| crystal | system | theory | remark | result |
|---|---|---|---|---|
| thermal ALD of MoSi2 on Mo/Si-terminated tetragonal MoSi2(110) from Mo(N(CH3)2)4, then SiHCl3, then H2 | doses: 10 Pa for 2 s then 100 Pa for 10 s then 100 Pa for 10 s, with 5 s purges | a mean-field microkinetic model on optB88-vdW//rev-vdW-DF2 (worse than guessing on published processes) | this model missed its lab check; growth from the precursor alone may be false; the model has no sink for the precursor's carbon, so any that stays limits growth; some by-products' volatility is assumed; unlimited, CVD-like growth from an endless supply of gas, with solid C favoured; the amount may depend on the film's assumed reach; the precursor alone deposits more if its residues can form a compound | net growth per cycle (GPC) of Mo at 400 °C 40 atoms/nm²; net growth per cycle (GPC) of Si at 400 °C 81 atoms/nm² |
| the aqueous conversion of [Ni(NH2OH)(OH)(H2O)4]⁺ (octahedral, triplet, ligand bound by 1 amine N, protonated at O on N) to [Ni(NH2O)(H2O)4]⁺ (octahedral, triplet, ligand bound by 1 O on N and 1 amine N) | balanced by liquid water; ligand, in any protonation state: hydroxylamine | ωB97M-V/SMD//B3LYP-D4 with no outer waters | not checked against measurements | standard Gibbs energy change (ΔG°, 25 °C) 28.7 kJ mol⁻¹ |